DFT results

- HoRu2Ge2 [I4/mmm]: r2SCAN absorption of a small sphere in water (400 to 700 nm) 17 μm²/μm³, absorption of a small sphere in water (700 to 1350 nm) 8.2 μm²/μm³